First-principles data

Formula; Symmetry; Case; Theory; Remark; Result; measured
B4N3P; Amm2; -; vdW-DF2; -; "polycrystalline transverse sound velocity 8.535 km/s; θD from elastic constants 1416 K"; -
NbMnIrAl; F-43m, cubic; -; OFR2; -; electronic density of states near the Fermi level (within about 0.2 eV) 0.067 states/eV per atom; -
PbCd2ZnSe4; Pm, monoclinic; Pm site ordering, fraction of unlike pairs = 46%; PET-OMat-S (machine-learned potential); -; E − E(Pm order, 62% unlike pairs) -21.18 meV atom⁻¹; -
CaIn2SiO6; Cc, monoclinic; -1.2% equibiaxial strain in (001); GGA-PBEsol; doubtful; harmonic mean of the directional hole effective masses 2.087 m0; -
Zn3CuS4; P-43m, cubic; +1% [111] uniaxial strain; GGA-PBEsol; -; average volume per atom 19 Å3/atom; -
GeC; P-4m2, tetragonal; in the SiC lattice; SCAN+rVV10; -; electronic density of states near the Fermi level (within about 0.2 eV) 0.283 states/eV per atom; -
ZrRuCoGa; F-43m, cubic; -; SCAN; -; average volume per atom 14 Å3/atom; -
MgCu8; I4/mmm, tetragonal; -; HSE; -; E_form 0.0 eV/atom; -
Pd8Al; I4/mmm, tetragonal; P = 3 GPa; r²SCAN; -; electronic density of states near the Fermi level (within about 0.2 eV) 1.016 states/eV per atom; -
NbSe2Cl2; -; 2D sheet, uniaxial strain of +1% in the sheet plane, transverse to the shortest primitive vector; HSE; -; computed energy band gap 2.1 eV; -
CdNi4Ga3; R-3m, rhombohedral; -; r²SCAN; -; E_form -0.3 eV/atom; -
MoSe2; P-6m2, hexagonal; P = 1 GPa; HSE06+D3; -; "computed minimum vertical band gap 2.007 eV; harmonic mean of the directional hole effective masses 0.956 m0"; "MoSe2 (2H, P63/mmc) at ambient pressure: smallest direct gap = 1.69 eV (single crystal, 77 K, A exciton series limit, E perpendicular to c, exciton absorption series); MoSe2 (phase not stated): hole mass = 0.75 m_e (monolayer, spin-resolved, heavier of two spin-split valence bands)"
Ti4MoIr3; I4/mmm, tetragonal; -; rev-vdW-DF2; -; electronic density of states near the Fermi level (within about 0.2 eV) 0.566 states/eV per atom; -
Be2Cd3SSe4; I-4m2, tetragonal; -3% equibiaxial strain in (001); OFR2; -; me* 0.14 m0; -
HfFeAl5; P4/mmm, tetragonal; -; BEEF-vdW; -; electronic density of states near the Fermi level (within about 0.2 eV) 0.406 states/eV per atom; -
MnSn2; I4/mcm; -; GGA-PBEsol; -; net spin moment 0.7 μB/atom; -
Sr3GeH2; Cmcm, orthorhombic; in the Sr3PbH2 lattice; ωB97X; -; computed minimum vertical band gap 3.979 eV; -
Sr2ZrHfO6; P21/c, monoclinic; -; SevenNet-0 (machine-learned potential); without LO-TO splitting; highest phonon wavenumber at q = 0 (without LO–TO splitting) 765 1/cm; -
CrRu3; Pm-3m; +2.4% uniaxial strain along [001]; r²SCAN; -; average volume per atom 13 Å3/atom; -
LaZn2GaAl; Imm2, orthorhombic; -0.5% equibiaxial strain in (001); GGA-PBEsol; -; average volume per atom 19 Å3/atom; -
C3HClO3; P21/c, monoclinic; -; HSE06+D3(BJ); -; computed energy band gap 5.8 eV; -
Ta2Ir3Co3; Pm, monoclinic; in the Mo2Ir3Co3 lattice; PBEsol+DMFT; -; "largest lasting magnetic moment of any d shell in the paramagnetic regime 0.285 Bohr magnetons; highest instantaneous on-site magnetic moment of the d electrons 1.481 Bohr magnetons; quasiparticle mass enhancement 1/Z 1.345"; -
Zr3V3Ir2; Pmm2, orthorhombic; -; r2SCAN+SOC; -; electronic density of states near the Fermi level (within about 0.2 eV) 0.935 states/eV per atom; -
Sr2CaMgCl8; Cmmm, orthorhombic; +2% equibiaxial strain in (100); GGA-PBEsol; -; average volume per atom 29 Å3/atom; -
YZnAl; P63/mmc, hexagonal; (0001) in-plane biaxial strain of -3.6%, no out-of-plane cell relaxation; r²SCAN; -; "average nearest-neighbor distance 2.665 Å; shortest Al–neighbor distance in the first coordination shell 2.463 Å; distance from aluminum to the furthest atom in its first coordination sphere 2.463 Å"; -
NbCr6Ge6; P6/mmm, hexagonal; -; GGA-PBEsol; -; E_form -0.2 eV/atom; -
Mg2HfPb; P4/mmm; -; MACE-MPA-0 (machine-learned potential); -; "second-order elastic constant C44 47.71 GPa; Poisson's ratio (Hill) 0.268; aggregate compressional wave velocity VP 3.647 km/s; polycrystalline transverse sound velocity 2.052 km/s; θD from elastic constants 242.2 K"; -
AgNaAl2Te4; I-4, tetragonal; -; DD-r2SCANH; -; computed energy band gap 2.7 eV; -
Ta7Ge; Pm-3, cubic; -; GGA-PBEsol; -; average volume per atom 17 Å3/atom; -
GdSn3; P4/mmm, tetragonal; -1.5% [110] uniaxial strain; PBEsol+U+SOC; -; "electronic density of states near the Fermi level (within about 0.4 eV) 0.479 states/eV per atom; largest atomic spin magnetic moment 6.904 Bohr magnetons; largest orbital moment magnitude on any atom 0.005 Bohr magnetons"; -
Cs3AsS4; I-43m; -; AM05; -; harmonic mean of the directional hole effective masses 2.620 m0; -
TiSnTe4; Cmc21, orthorhombic; in the HfSnTe4 lattice; HSE; -; computed energy band gap 0.7 eV; -